## beta-copper aluminum oxide(001) slab
r²SCAN results
remark: may be polar
surface energy σ: 1.26 J/m²

## ZnBe₃Te₄ in I4̄2m, #121
HSE06 results
calculated energy band gap: 2.72 eV